Q: What does AM05 give for a neutral Pt vacancy ($\mathrm{V_{Pt}}$) in Cu4 Nb1 Pt1 [F-43m] (cell size N$_{atoms}$ = 24) (remark: doubtful: the average over energy may be far from the value at the Fermi level itself, and can even change the other way)?
A: The electronic density of states near the Fermi level (within about 0.4 eV) is 0.532 states/eV per atom.

Task: estimate the DFT-r2SCAN result for a (11-20)-oriented surface of B1 Mg1 [R-3m] (t$_{film}$ = 9.4 Å).
Answer: surface energy γ 1.68 J m-2

Q: What does DFT-PBEsol give for a neutral Y vacancy ($\mathrm{V_{Y}}$) in Ni3 Si2 Y1 [P6$_{3}$/mmc] (36-atom simulation cell, with respect to the elemental phases)?
A: The ΔE$_{f}$ is 4.82 eV.

Task: estimate the DFT-PBEsol result for a (001)-oriented surface of Fe4 Pd2 Pt3 [C2/m] (t$_{film}$ = 7.7 Å).
Answer: surface energy γ 2.45 J m-2

Task: estimate the DFT-HSE06 result for Sb substituting for Ag ($\mathrm{Sb_{Ag}}$) in delafossite AgInO$_{2}$ [R-3m] (1 out of 7) (remark: doubtful: it includes the strain energy of another functional's geometry).
Answer: substitution energy E$_{sub}$ 0.57 eV

Q: What does r2SCAN+SOC give for neutral antisite W on the Pt sublattice ($\mathrm{W_{Pt}}$) (site 2 of 5) in Pd1 Pt14 W1 [P4/mmm] (32-atom simulation cell, with respect to the elemental phases)?
A: The ΔE$_{f}$ is -0.13 eV.

Q: What does DFT-HSE06 give for a neutral Bi vacancy ($\mathrm{V_{Bi}}$) in Bi1 Ca2 I1 [R-3m] (cell size N$_{atoms}$ = 28)?
A: The calculated width of the largest electronic gap close to E$_{F}$ is 1.232 eV and the calculated HOMO-LUMO energy gap ΔE$_{HL}$ is 0.000 eV.

Task: estimate the r2SCAN+SOC result for As3 Bi2 La8 P1 Te2 [C2/m].
Answer: electronic density of states near the Fermi level (within about 0.4 eV) 0.339 states/eV per atom

Q: What does SevenNet-l3i5 (machine-learned potential) give for a (001)-oriented surface of Cl3 Mn1 Tl1 [Pnma] (t$_{film}$ = 14.4 Å)?
A: The surface energy γ is 0.09 J m-2.

Task: estimate the DFT-HSE06 result for a (100)-oriented surface of Hg1 Mg1 S2 [Pna2$_{1}$] (t$_{film}$ = 10.6 Å).
Answer: calculated min. direct gap 2.646 eV

Q: What does AM05 give for a neutral In vacancy ($\mathrm{V_{In}}$) (next to 2 Cl and 4 I) in Cl1 I3 In4 [Cmmm] (32-atom simulation cell, with respect to the elemental phases) (remark: doubtful: it includes the strain energy of another functional's geometry)?
A: The ΔE$_{f}$ is 0.47 eV.

Task: estimate the BLYP result for a neutral C vacancy ($\mathrm{V_{C}}$) (next to 3 Mo and 3 Ta) in C2 Mo2 Nb1 Ta1 [P3m1] (cell size N$_{atoms}$ = 24).
Answer: electronic density of states near the Fermi level (within about 0.4 eV) 0.570 states/eV per atom

Task: estimate the DFT-r2SCAN result for VW5Mo6 [Immm].
Answer: electronic density of states near the Fermi level (within about 0.4 eV) 0.460 states/eV per atom

Q: What does DFT-PBEsol give for a (100)-oriented slab of B1 Ir1 (approximately 8 Å thick, with Pt on the outermost Ir sites)?
A: The electronic density of states near the Fermi level (within about 0.2 eV) is 0.358 states/eV per atom.

Task: estimate the r2SCAN+D3(BJ) result for a neutral vanadium vacancy ($\mathrm{Vac_{V}}$) in scheelite ScVO$_{4}$ (24-atom simulation cell, with respect to the elemental phases).
Answer: ΔE$_{f}$ 15.89 eV

Q: What does DFT-HSE06 give for a neutral Al-on-Ag antisite in La3Ag2Al7 [R-3m] (48-atom cell)?
A: The electronic density of states near the Fermi level (within about 0.4 eV) is 0.304 states/eV per atom.

Q: What does r2SCAN-L give for Nb4 Tl1 V1 [Amm2]?
A: The electronic density of states near the Fermi level (within about 0.4 eV) is 0.942 states/eV per atom.

Task: estimate the DFT-PBEsol result for neutral antisite Pt on the Si sublattice ($\mathrm{Pt_{Si}}$) in Pb1 Pt5 Si1 [P4/mmm] (cell size N$_{atoms}$ = 28).
Answer: electronic density of states near the Fermi level (within about 0.4 eV) 0.525 states/eV per atom

Q: What does WC give for NbNi2Al3 [P4/mmm]?
A: The volume per atom is 13.4 Å³/atom.

Q: What does PET-OMat-S (machine-learned potential) give for Cu2 Mg1 Sc1 [P6$_{3}$/mmc]?
A: The volume per atom is 16.8 Å³/atom.

Q: What does PET-OMat-S (machine-learned potential) give for Fe1 Nb5 [C2/m]?
A: The K$_{0}$ is 180 GPa.

Task: estimate the DFT-PBEsol result for a (11-20) film of Fe6Co (about 10 Å thick ({321} on the underlying cubic axes), with Ru for the outermost Fe).
Answer: net magnetization 2.01 Bohr magnetons per atom

Task: estimate the DFT-PBEsol result for Al4 S3 Te3 [Cm].
Answer: ΔH$_{f}$ -0.73 eV atom⁻¹

Q: What does DFT-PBEsol give for the (100) surface of RbGdTe4 [P4/nbm] (6.8 Å film)?
A: The net magnetization is 1.17 Bohr magnetons per atom.